DFT results

With r2SCAN, at 0 K, by one route, we obtain for orthorhombic tungstia (WO3) (Ima2, #46) a spontaneous electric polarisation (P_s) of 69.4 μC cm⁻².
Calculations on B3AsP2 (R3m) with DFT-r2SCAN yield a ΔH_f of -0.33 eV/atom.
With r2SCAN, of the electrons alone, at long wavelengths, we obtain for rhombohedral potassium lanthanum sulfide (KLaS2) (R-3m, #166) a refractive index of 2.086 and an optical anisotropy Δn of 0.263.
Calculations on monoclinic YSnSbO6 (P21/c, #14) with DFT-HSE06 yield a computed band gap E_g of 3.32 eV.
Calculations on orthorhombic Cs2Sn2O3 (Pnma, #62) with r2SCAN+rVV10 yield a largest principal effective mass of holes of 6.72 m_e, a VB1–VB2 splitting at the VBM of 0.19 eV, a closest approach in energy of the next band to the lowest conduction band in the vicinity of the CBM of 0.00 eV, a minimum splitting between the top two valence bands near the VBM of 0.00 eV, an abs(E_c↑ − E_c↓) of 0.00 eV and an absolute VBM offset between spin channels of 0.00 eV.
With r2SCAN+rVV10, we obtain for monoclinic PbSnW2O8 (C2, #5) a magnetic moment per atom of 0.00 μ_B/atom.
With r2SCAN+rVV10, we obtain for trigonal Ti2In12N (P-3m1, #164) a net transport spin polarization along the majority-spin direction of 0.0 %, a r.m.s. velocity on the Fermi surface of 7.81 10⁵ m/s, a minimum directional plasma frequency of 3.05 eV, a ρ_0λ of 12.6 10⁻¹⁶ Ω m², a ρ × λ (best axis) of 9.6 10⁻¹⁶ Ω m² and a highest ρλ among the transport axes of 33.8 10⁻¹⁶ Ω m².
Calculations on hexagonal Ba2B3S6F (P-6c2, #188) with DFT-HSE06 yield a computed minimum vertical gap between the valence and conduction bands of 3.88 eV, a density ρ of 2.57 g/cm^3 and a decomposition energy (negative if stable) of 59 meV per atom.